First-principles data

Ti3MoN2 (space group Imm2, orthorhombic) (ε_biax = -3% in the (100) plane, all other strains zero) was studied in DFT (r2SCAN), where its average nearest-neighbor distance ⟨d_NN⟩ equals 2.012 Å, its shortest Ti–neighbor distance in the first coordination shell equals 1.967 Å and its longest Ti–X distance (X = first-shell neighbor) equals 2.086 Å.
In2GeSiO7 (space group Cm) was studied in DFT-LDA (remark: doubtful), where its directionally averaged hole effective mass (harmonic mean) equals 2.470 m0.
SrCaZr2O6 (space group P4/mmm, tetragonal) was studied in DFT (PBE), where its E_f equals -3.19 eV per atom.
Li2SbNbO6 (space group R3, rhombohedral) was studied in PET-OMat-S (machine-learned potential), where its V/N equals 10.8 Å³/atom.
Within DFT (PBE), TiMo6Al (space group Pm-3) (+3% uniaxial strain along [111]) is found to have a V/N of 15.8 Å³/atom.
Within SevenNet-l3i5 (machine-learned potential), Ge4S7Se (space group R3m) is found to have an elastic modulus C44 of 21.49 GPa.
ZrS2 (space group P63/mmc) was studied in PBE+D2 (remark: doubtful: it includes the strain energy of another functional's geometry), where its total energy with respect to the Fm-3m structure equals -126.5 meV atom⁻¹.
Within DFT (PBE), CuYS2 (space group I-42d, tetragonal) is found to have a lowest q = 0 optical phonon frequency ν_opt (minus sign if imaginary) of 50.01 cm^-1.
Within DFT (PBE), PdNiGe2 (space group Pmn21, orthorhombic) (+1.5% uniaxial strain parallel to [001]) is found to have an electronic density of states near the Fermi level (within about 0.2 eV) of 0.274 states/eV per atom.
Within DFT (r2SCAN), CuVP2O8 (space group P21/m, monoclinic) is found to have a largest atomic spin magnetic moment of 1.060 Bohr magnetons.
WZrS2Te2 (space group P-6m2, hexagonal) was studied in PBE+D3(BJ), where its elastic modulus C33 equals 55.55 GPa and its elastic modulus C44 equals 11.85 GPa.
MgScSe2I (space group I-4m2, tetragonal) (at 3 GPa) was studied in DFT (PBEsol), where its lowest q = 0 optical phonon frequency ν_opt (minus sign if imaginary) equals 17.04 cm^-1.
FeYAsS (space group P4/nmm, tetragonal) was studied in SevenNet-l3i5 (machine-learned potential) (remark: doubtful: it relaxed to a cell whose proportions differ from the given one's by over 8%), where its compression modulus equals 78 GPa.
Ta3VO10 (space group Pm, monoclinic) (ε_biax = +1.6% in the (001) plane, all other strains zero) was studied in DFT (PBEsol) (remark: doubtful), where its strain energy E_s equals 7.596 meV atom⁻¹.
MgZnO2 (space group Cm, monoclinic) (-1.5% (001) biaxial strain) was studied in PET-OMat-S+D3(BJ) (machine-learned potential), where its strain energy E_s equals 3.108 meV atom⁻¹ and its mean in-plane stress σ_∥ (positive = tensile) equals -2.792 GPa.
CdHgZnTe3 (space group Imm2) was studied in DFT (PBEsol) (remark: doubtful: the gap is so narrow that the bands may be inverted), where its m_e* equals 0.03 m0.
β-Ga2O3 (space group C2/m) (+3% biaxial strain in the (001) plane) was studied in HSE06@PBE, where its calculated band gap E_g equals 3.13 eV. Experimentally, unstrained Ga2O3 (β, C2/m) has a band gap of 4.6 eV.
ZrTiPt2Si4 (space group Pm, monoclinic) (-1.5% (010) biaxial strain) was studied in DFT (PBE), where its longest Pt–X distance (X = first-shell neighbor) equals 2.679 Å and its strain perpendicular to the (010) plane equals 1.665 %.
Within HSE03, In6AlAs7 (space group Cm) (+1.6% uniaxial strain along [100]) is found to have a calculated band gap E_g of 0.45 eV.
Within DFT (PBE), TaVO5 (space group P2/m, monoclinic) (remark: doubtful: it relaxed to a cell whose proportions differ from the given one's by over 8%) is found to have an E_f of -2.53 eV per atom.
Within HSE06@PBE, Ge4SSe3 (space group Pm) (-1% biaxial strain in the (001) plane) is found to have a calculated direct gap E_g,dir of 1.364 eV.
Within SevenNet-l3i5 (machine-learned potential), GeSiO4 (space group C2) (+2.4% uniaxial strain along [100]) is found to have a strain energy E_s of 1.717 meV atom⁻¹ and an applied uniaxial stress (σ > 0 for tension) of 1.452 GPa.
Within PBE+D3(BJ), NbMoS4 (space group P-6m2, hexagonal) (ε_biax = +4.5% in the (0001) plane, all other strains zero) is found to have an electronic density of states near the Fermi level (within about 0.2 eV) of 0.493 states/eV per atom, a strain energy E_s of 55.48 meV atom⁻¹ and a mean in-plane stress σ_∥ (positive = tensile) of 9.935 GPa.
Ta3SnSe6 (space group P63/mcm) was studied in DFT (PBE), where its electronic density of states near the Fermi level (within about 0.4 eV) equals 0.315 states/eV per atom.
CaLa2FeO6 (space group R-3) was studied in PET-OMat-S (machine-learned potential), where its V/N equals 13.4 Å³/atom.
Mo4SeTe7 (space group P3m1, trigonal) was studied in DFT-LDA (remark: doubtful), where its m_e* equals 0.57 m0.
Within HSE06@PBE, antifluorite Na2Se (-2% uniaxial strain parallel to [001]) is found to have a calculated band gap E_g of 2.85 eV.
Within SevenNet-l3i5 (machine-learned potential), CsCl-type TaMo (remark: without LO-TO splitting) is found to have an ω_max(Γ) of 158 cm^-1.
Within DFT (PBE), Mg3ZrSn2O9 (space group P-3m1) is found to have a m_e* of 0.31 m0.
Within DFT (PBEsol), InGa2AlS6 (space group Cm) is found to have a m_e* of 0.16 m0.
YTaCu2Si4 (space group P4mm) was studied in DFT (PBE), where its electronic density of states near the Fermi level (within about 0.2 eV) equals 0.280 states/eV per atom.
Within PET-OMat-S+D3(BJ) (machine-learned potential), YSc2N3 (space group C2/m, monoclinic) (+1% (100) biaxial strain) is found to have a strain energy E_s of 3.174 meV atom⁻¹ and a mean in-plane stress σ_∥ (positive = tensile) of 4.083 GPa.